Computed values

formula; symmetry; system; functional; remark; result
molybdenum carbide Mo2C; #60; solute Mn atoms, Δμ_i ≤ 0 and vacancy E_f ≥ 0 as the only bounds on the rich limits, no limits from other compounds; RPBE on r²SCAN geometries; "not checked against measurements; this route is in doubt"; "equilibrium activation energy for diffusion by the interstitial mechanism, relative to its most stable site (Mo-rich limit) 4.33 eV; equilibrium activation energy for diffusion by the interstitial mechanism, relative to its most stable site (C-rich limit) 4.61 eV"
palladium silicide Pd2Si; #189; solute Cd atoms, Δμ_i ≤ 0 and vacancy E_f ≥ 0 as the only bounds on the rich limits, no limits from other compounds; RPBE on r²SCAN geometries; "not checked against measurements; this route is in doubt"; "equilibrium activation energy for diffusion by the interstitial mechanism, relative to its most stable site (Pd-rich limit) 5.12 eV; equilibrium activation energy for diffusion by the interstitial mechanism, relative to its most stable site (Si-rich limit) 4.08 eV"
titanium silicide TiSi2; #63; solute V atoms, Δμ_i ≤ 0 and vacancy E_f ≥ 0 as the only bounds on the rich limits, no limits from other compounds; r2SCAN meta-GGA; not checked against measurements; "equilibrium activation energy for diffusion by the interstitial mechanism, relative to its most stable site (Ti-rich limit) 5.13 eV; equilibrium activation energy for diffusion by the interstitial mechanism, relative to its most stable site (Si-rich limit) 5.63 eV"
Zr; #194; solute Mn atoms; RPBE on r²SCAN geometries; the same calculation in r2SCAN missed its lab check; Q_int (equilibrium, from the most stable site) 1.11 eV
Mo3Si; Pm-3n; dissolved Os, rich limits set by the pure elements or spontaneous vacancies, ignoring other compounds; RPBE on r²SCAN geometries; "not checked against measurements; a lower, disordered structure isn't counted; this route is in doubt"; "equilibrium activation energy for diffusion by the interstitial mechanism, relative to its most stable site (Mo-rich limit) 7.17 eV; equilibrium activation energy for diffusion by the interstitial mechanism, relative to its most stable site (Si-rich limit) 7.19 eV"
titanium nitride TiN; #225; solute V atoms, Δμ_i ≤ 0 and vacancy E_f ≥ 0 as the only bounds on the rich limits, no limits from other compounds; r2SCAN meta-GGA; not checked against measurements; "equilibrium activation energy for diffusion by the interstitial mechanism, relative to its most stable site (Ti-rich limit) 8.00 eV; equilibrium activation energy for diffusion by the interstitial mechanism, relative to its most stable site (N-rich limit) 10.22 eV"
HfN; Fm-3m; dissolved Pd, rich limits set by the pure elements or spontaneous vacancies, ignoring other compounds; RPBE on r²SCAN geometries; not checked against measurements; "equilibrium activation energy for diffusion by the interstitial mechanism, relative to its most stable site (Hf-rich limit) 6.35 eV; equilibrium activation energy for diffusion by the interstitial mechanism, relative to its most stable site (N-rich limit) 7.12 eV"